crystal, symmetry, case, theory, remark, result
wurtzite GaN with Be on 12.5% of the cation sites and compensating vacancies on 4.17% of the N sites, -, "stress-free, one quasi-random Ga42Be6N46 cell, uniform polarization reversal through the layered hexagonal structure", r2SCAN+rVV10, -, volume per cation site (TS) 21.72 Å^3; (c/a)_TS 1.427; calculated band gap (at the transition state) 1.1 eV
SrAg2Si2, I4/mmm, r2SCAN structure, r2SCAN + SOC + Boltzmann transport with a constant relaxation time, the same calculation in r2SCAN missed its lab check on Hall coefficients for a constant mean free path; a component's sign depends on the scattering that is assumed, "initial slope dρ_H/dB of the ordinary Hall resistivity for B ∥ a at 295 K (negative if electron-like) -0.891 ×10⁻¹⁰ m³/C; low-field ordinary Hall coeff. (295 K, B ∥ c, n-type negative) -0.317 ×10⁻¹⁰ m³/C; low-field ordinary Hall constant at 295 K, averaged over field directions (positive if hole-like) -0.700 ×10⁻¹⁰ m³/C"
polar o-ZrO2 co-doped on the cation sublattice with La (6.25%) and Ta (6.25%), -, "σ = 0, single SQS configuration, Zr28La2Ta2O64", DFT (PBEsol), not checked against measurements, mean optical dielectric constant 5.54
freestanding (100)-oriented nonpolar Pbcn ZrO2 thin film with a thickness of 6 cation layers, -, "indexing cell 5.0 Å × 5.6 Å × 5.2 Å, H2O uptake of 2 per 29 Å² per side", one-shot HSE06 on r2SCAN+rVV10 orbitals and geometries, not checked against measurements; the Pbcn crystal isn't quite a minimum; sensitive to the arrangement of H, "ΔIP vs. bare film (bulk VBM reference, mean of both surfaces) -1.95 eV"
Σ13 [001] STGB with a (320) boundary plane in FCC Rh, -, -, DFT (r2SCAN), not checked against measurements, work of separation 3.97 J/m²
conversion of singlet octahedral [HfF3(OH)2(H2O)]⁻ to singlet trigonal bipyramidal [HfF3(OH)2]⁻ in aqueous solution, -, any H2O consumed or released counted as liquid water, ωB97M-V/SMD//B3LYP-D4 with no outer waters, not checked against measurements, standard Gibbs free energy change at 25 °C 18.2 kJ mol⁻¹
"t-HfO2 (101) slab in vacuum (P42/nmc, 5 cation layers)", -, "indexing cell 3.6 Å × 3.6 Å × 5.2 Å, H2O uptake of 4 per 45 Å² per side", one-shot HSE06 on r2SCAN+rVV10 orbitals and geometries, the same calculation in r2SCAN+rVV10 missed its lab check; it may have no barrier to the lower form; only metastable, "γ_surf (mean of both faces, relative to the crystal and free H2O at 0 K) -0.3 J/m²; reaction energy per H2O taken up by the bare film (negative if exothermic) -1.039 eV"
amorphous carbon-doped silicon oxide (SiCOH) with a methyl/Si molar ratio of unity (represented by Si22C22O33H66), -, "reaction Si-O + H2O → Si-OH + H-O of one molecule with one Si-O bond, breaking one 1.65 Å bond picked so that both TS and product lie low in energy, where the target Si bonds to 3 O and 1 C and the outgoing O has 2 bonds to Si meeting at 128°", r2SCAN on r2SCAN+rVV10 geometries, not checked against measurements; the glass is a bond-switching model, reactant complex energy with respect to the isolated molecule and the empty glass -0.28 eV
ordinary oxygen site in the vicinity of the interface of amorphous HfO2 on amorphous In2O3, -, "4.2 Å into the amorphous In2O3 from interface 2, total charge +1, reaction: O-H → H on another O, sought towards the channel's middle", DFT (r2SCAN), one path at one site in one model; an end point may not be fully relaxed; may include a change elsewhere in the stack; the path dips below its end; the reactants have a lower arrangement; not checked against measurements, energy of the final state relative to the initial state -0.09 eV
gas-phase reaction Ru(PhEt)(dmbd) → Ru(PhEt) + dmbd, -, "PhEt: ethylbenzene, dmbd: 2,3-dimethylbutadiene", a collision-limit estimate on ωB97M(2)//PBE0-D3(BJ), not checked against measurements; far from the other functionals, "upper-bound log10 k(p→∞) at 200 °C, with k in s⁻¹ -23.9; upper-bound log10 k(p→∞) at 300 °C, with k in s⁻¹ -16.1; upper-bound log10 k(p→∞) at 400 °C, with k in s⁻¹ -10.6"
AuAl intermetallic, #11, "Al-rich by 0.2 at.%, β = 92°", r2SCAN + dilute-defect thermodynamics, this method missed its lab check on diffusion in compounds; a lower path may exist, "effective activation energy at 300 °C of diffusion by the Au vacancy, formation plus migration (across (100)) 1.65 eV; effective activation energy at 300 °C of diffusion by the Al antisite-vacancy pair, formation plus migration (across (100)) 1.51 eV; effective activation energy at 300 °C of diffusion by the Au antisite-vacancy pair, formation plus migration (across (100)) 4.04 eV; effective activation energy at 300 °C of diffusion by the divacancy, formation plus migration (across (100)) 2.32 eV; effective activation energy at 300 °C of diffusion by the Al interstitial, formation plus migration (across (100)) 2.08 eV"
Ru2Al3 intermetallic, #139, Ru-Al divacancy, DFT (PBEsol), the same calculation in r2SCAN missed its lab check on diffusion in compounds; uses lower magnetic states in which it wasn't relaxed, "migration barrier in the basal plane 1.61 eV; E_a for diffusion in the a–b plane, formation energy included, stoichiometric material at 300 °C 5.20 eV; E_m (⊥ c) from the lowest metastable minimum on the path 1.45 eV"
one excess Ni atom in hydrogenated a-SiN at 20 at.% H, -, "cell average, taking the minimum-energy configuration from each cell", PBEsol on r2SCAN geometries, not checked against measurements; the glass is a bond-switching model; the guest binds to a flaw of the glass in some cells; charge or spin leaves the guest in some cells; this method may prefer other sites; inside a band, triple donor level (+3/+2) above E_v -0.43 eV
interstitial S in the subsurface of Si-terminated CoSi2(111), -, "2.0 S nm⁻², minimum-energy subsurface site no deeper than 2.58 Å", RPBE on rescaled rev-vdW-DF2 geometries, "the same calculation in rev-vdW-DF2 missed its lab check on pure metals; the thin clean slab is slightly more stable with its upper planes slid; metastable, as a structure with a displaced host atom lies over 1 eV lower", "absorption energy E_abs (S from gaseous H2S minus H2, negative values exothermic) 3.72 eV; energy with respect to surface-adsorbed S 4.40 eV"
gas-phase reaction LuMe3 → LuMe2 + Me, -, -, ωB97M-V//PBE0-D3(BJ), not checked against measurements, BDE_298 282.0 kJ mol⁻¹; ΔG_rxn at 298 K and 1 bar 240 kJ mol⁻¹; ΔG_rxn at 500 K and 1 bar 210 kJ mol⁻¹; ΔG_rxn at 700 K and 1 bar 180 kJ mol⁻¹
the third intermediate in the aqueous cleavage of the Ge-O bond of Ge(OH)F2-OGe(OH)3 (a cluster model of GeO2) by HF with H3O⁺, -, "3 further explicit waters, etchant at 1 mol/L, its parts already together, associative path; at this point: adduct", ωB97M-V/SMD//B3LYP-D4, -, Ge-O Wiberg bond order (bond to the leaving group) 0.45; IAO partial charge of the central Ge 1.84 e; net atomic charge of the leaving O from IAO population analysis -0.80 e